Pb$_8$Se$_3$Te$_5$ (Pmm2), neutral V$_{Pb}$ (site 2 of 6), supercell of 32 atoms by r2SCAN → theoretical widest gap near the Fermi level 0.847 eV, theoretical gap between filled and empty levels 0.000 eV
AlIn$_2$Sc$_5$ (Fmmm), Si$_{Al}$, 1 out of 4 by PBEsol (remark: doubtful: it relaxed to a cell whose proportions differ from the given one's by over 8%) → substitution energy -0.45 eV
ScLa$_2$Te$_2$S$_2$ (I4/mmm), neutral N$_{i}$, supercell of 35 atoms by HSE06 → density of states within about 0.4 eV of the Fermi level 0.306 states/eV per atom
Pd$_{13}$W$_3$ (Amm2), Hf$_{W}$ (next to 11 Pd and 1 W), 1 out of 6 by r2SCAN → density of states within about 0.4 eV of the Fermi level 0.681 states/eV per atom
Mg$_3$SrBa$_4$Si$_4$ (Pm) by r2SCAN → volume 30.1 Å³ per atom
Cd2HgZnTe4 (Pmm2), neutral Zn vacancy, 32-atom cell by MS1 → theoretical widest gap near the Fermi level 0.631 eV, theoretical gap between filled and empty levels 0.000 eV
AcNaTe$_2$, (11$\bar{2}$0)-cut slab, ~9 Å slab cut parallel to {110} of the cubic parent structure, with Sb occupying the outermost Ac sites by HSE06 → ionization potential 5.43 eV
AlGaBAs$_3$(010) (Cm), 5.6 Å thin film by sX-LDA → theoretical band gap 0.58 eV
Li$_4$SSe (P4/mmm), N$_{S}$, 1 out of 4 by LDA (remark: doubtful: it includes the strain energy of another functional's geometry) → substitution energy 4.68 eV
InCrHf$_2$(110) (P4/mmm), 9.2 Å thin film by r2SCAN → density of states within about 0.2 eV of the Fermi level 1.173 states/eV per atom
V$_2$CS (P6$_3$/mmc) by HSE06 → density of states within about 0.4 eV of the Fermi level 0.222 states/eV per atom
PbSr$_4$Se$_5$(100) (I4/m), 19.6 Å thin film by HISS+SOC → theoretical smallest direct gap 2.170 eV
Ga$_2$InTe$_3$, neutral V$_{Te}$ (site 2 of 6) in a sheet, 36-atom simulation cell, with respect to the elemental phases by r2SCAN-L (remark: doubtful: it includes the strain energy of another functional's geometry) → defect formation energy 2.26 eV
RhAuCu2 (P4/mmm), (110) surface, 3.9 Å film by LDA (remark: doubtful: it includes the strain energy of another functional's geometry) → surface energy 2.05 J/m²
LiLuTe2 (P-3m1) by PET-MAD-S 1.6 (machine-learned potential) → lowest optical phonon at the zone centre (negative if imaginary) 97.18 cm⁻¹
Sn$_2$Ir$_2$Ba, (010)-cut slab, thickness: approx. 12 Å, indexing: ordered cell, substitution: Ge for outermost Sn by PBEsol → work function 3.81 eV
MnFeTi3O8 (Cm) by SOGGA (remark: not the ground state) → largest spin moment on one atom 4.383 μB
TiNi2Si2 (I4/mmm), Al substituting for Si, 25% Al by WC → density of states within about 0.4 eV of the Fermi level 0.743 states/eV per atom
Sn$_2$ZnPdSr, (100)-cut slab, thickness: approx. 9 Å, indexing: ordered cell, substitution: Pt for outermost Pd by PBEsol → work function 3.90 eV
LaSc3Co4Ge2Si2 (I4mm) by r2SCAN → volume 17.0 Å³ per atom
AlLiNiSc (Imm2) by r2SCAN+rVV10 → density of states within about 0.4 eV of the Fermi level 0.721 states/eV per atom
Mn5Al (Cmmm) by r2SCAN (remark: doubtful) → density of states within about 0.2 eV of the Fermi level 0.845 states/eV per atom, spin polarisation near the Fermi level 23.47 %, largest spin moment on one atom 3.025 μB
AuBa$_2$N$_2$ (C2/c) by r2SCAN → volume 24.8 Å³ per atom
In5AlN5As (P3m1), Zn substituting for Al, 1 in 4 by HSE06 (remark: doubtful: it includes the strain energy of another functional's geometry) → substitution energy 1.69 eV